{"formula": "TaSbO5", "sg": "Cmmm, orthorhombic", "xc": "r2SCAN+rVV10", "remark": "doubtful", "direction-averaged hole mass mh (harmonic mean) [m₀]": 1.393}
{"formula": "Al2GaInO6", "sg": "Cm, monoclinic", "xc": "DFT-LDA", "shortest Al–neighbor distance in the first coordination shell [Å]": 1.741, "longest Al bond length in the first coordination shell [Å]": 2.074}